DFT results

| Compound | Space group | System | Functional | Result | experiment |
|---|---|---|---|---|---|
| ordered In0.5Ga0.5N | R-3m, #166 | - | DFT (PBEsol) | lowest zone-center optical phonon frequency (negative if imaginary) 126.3 cm^-1; κ_l,avg (300 K) 5.256 W/(m K); lattice thermal conductivity perpendicular to the c axis at 300 K 4.862 W/(m K); lattice thermal conductivity parallel to c (300 K) 6.043 W/(m K); directionally averaged lattice thermal conductivity at 300 K without isotope scattering 5.265 W/(m K) | - |
| 15R-ZnS | - | uniaxial strain ε = +3.6% along [11-20] | DFT (r2SCAN) | lowest zone-center optical phonon frequency (negative if imaginary) 48.46 cm^-1; relative permittivity ε_r (electronic contribution, averaged over directions) 5.402; polarization-averaged long-wavelength refractive index 2.324 | unstrained ZnS (phase not stated): electronic permittivity = 5.13 (single crystal, square of refractive index extrapolated to long wavelength, prism refraction), refractive index = 2.356 (298 K) |
| ordered Mg0.25Hg0.75Te | Amm2, #38 | same cell size and shape as CdHg3Te4 | BEEF-vdW | lowest zone-center optical phonon frequency (negative if imaginary) 14.74 cm^-1 | - |
| Zr2TiSSe5 | Cm | at 0.5 GPa | rVV10 | lowest zone-center optical phonon frequency (negative if imaginary) -63.84 cm^-1 | - |
| O4 V1 Y1 | I4_1/amd, #141 | - | hybrid DFT (HSE06) | lowest zone-center optical phonon frequency (negative if imaginary) 105.3 cm^-1 | - |
| As2 Cu1 Sn1 | I-42d, #122 | - | DFT (LDA) | lowest zone-center optical phonon frequency (negative if imaginary) 64.23 cm^-1 | - |
| As2 Ga3 In2 P3 | R3m, #160 | - | MACE-MPA-0 (machine-learned potential) | lowest zone-center optical phonon frequency (negative if imaginary) 38.92 cm^-1 | - |
| SrSi2-type BaSi2 | - | uniaxial strain ε = +1.5% along [001] | DFT (PBEsol) | lowest zone-center optical phonon frequency (negative if imaginary) 54.43 cm^-1 | - |